Computed values

ordered Hf0.5Ti0.5B2 (P6/mmm, no. 191), neutral V_{Ti}, 24-atom cell, from the pure elements by SCAN (remark: doubtful: it includes the strain energy of another functional's geometry) -> formation energy 5.66 eV
ordered Ga0.6Al0.4P0.2As0.8 (11-20) surface (R3m, no. 160), 8.1 Å film by PBE+D3(BJ) -> ionization energy 5.13 eV